Computed values

Compound & Symmetry & Theory & Formation energy per atom [eV/atom] & experiment \\
\hline
MgSc4Al6O16 & Cm & DFT-r2SCAN & -3.42 & - \\
Ga2AlAs3 & Pmn21 & r²SCAN+rVV10 & -0.49 & - \\
Ga$_{2}$Zr$_{8}$KSi$_{4}$As$_{2}$ & Cmmm, #65 & DFT-r2SCAN & -0.96 & - \\
BaNiPdGe2 & I-4m2 & revTPSS & -0.54 & - \\
RbSbOF$_{4}$ & P2$_{1}$/m, #11 & r²SCAN+rVV10 & -2.63 & - \\
Bi$_{2}$NiPr & P4/nmm, #129 & DFT-r2SCAN & -0.58 & - \\
Nb2PtS6 & P-3m1 & DFT-r2SCAN & -0.94 & - \\
Hf$_{2}$SiC & P6$_{3}$/mmc, #194 & DFT-r2SCAN & -0.85 & - \\
Ga$_{2}$TlNi$_{5}$ & I4/mmm, #139 & DFT-r2SCAN & -0.11 & - \\
AlMnTa & Cmcm, #63 & DFT-r2SCAN & -0.32 & - \\
monoclinic HfO$_{2}$ & - & r²SCAN+rVV10 & -3.86 & formation enthalpy = -1144.7 kJ/mol (monoclinic, 298 K) \\
MgCaS$_{2}$ & R$\bar{3}$m, #166 & r²SCAN+rVV10 & -2.06 & - \\
Li2MgSiTe2Se2 & P1 & r²SCAN+rVV10 & -0.92 & - \\
pyrochlore Ti$_{2}$Sm$_{2}$O$_{7}$ & - & DFT-HSE06 & -3.45 & - \\
Mo$_{4}$CdHgCa$_{2}$O$_{16}$ & P$\bar{4}$, #81 & r²SCAN+rVV10 & -2.30 & - \\
BiBa$_{2}$LiSe & P6$_{3}$/mmc, #194 & DFT-r2SCAN & -1.56 & - \\
Ti5V4C6 & C2/m & DFT-r2SCAN & -0.77 & - \\
GaZn$_{3}$NaSe$_{5}$ & P2$_{1}$2$_{1}$2$_{1}$, #19 & DFT-r2SCAN & -0.88 & - \\
NbSc$_{4}$Sr$_{2}$Ba$_{3}$O$_{13}$ & P4/mmm, #123 & DFT-r2SCAN & -3.37 & - \\
Al$_{3}$InSb$_{3}$As & Pmc2$_{1}$, #26 & DFT-r2SCAN & -0.31 & - \\
BeB$_{2}$O$_{4}$ & Pc, #7 & DFT-HSE06 & -2.61 & - \\
Ca$_{3}$TeSe$_{2}$ & Pmmn, #59 & r²SCAN+rVV10 & -2.18 & - \\
NbTaC & Pnma, #62 & DFT-PBEsol & -0.62 & - \\
CuHf$_{2}$Ge$_{2}$PS & P4/nmm, #129 & DFT-PBEsol & -0.89 & - \\
Sn$_{2}$RuTa$_{3}$C & Fd$\bar{3}$m, #227 & DFT-PBEsol & -0.28 & - \\
NiHfF7 & P2/c & r²SCAN+rVV10 & -3.10 & - \\
Zn$_{8}$Ni$_{4}$Ca & I4/mmm, #139 & DFT-r2SCAN & -0.27 & - \\
Ag2HgSiSe2S2 & C2 & DFT-r2SCAN & -0.37 & - \\
In$_{2}$NaK$_{4}$SbTe$_{4}$S$_{4}$ & P$\bar{4}$2m, #111 & r²SCAN+rVV10 & -0.92 & - \\
Ba$_{16}$CsO$_{16}$ & Cmmm, #65 & DFT-PBEsol & -2.45 & - \\
Ni$_{4}$ScSi & Cccm, #66 & DFT-r2SCAN & -0.55 & - \\
GaK$_{3}$Sb$_{2}$ & Ibam, #72 & r²SCAN+rVV10 & -0.53 & - \\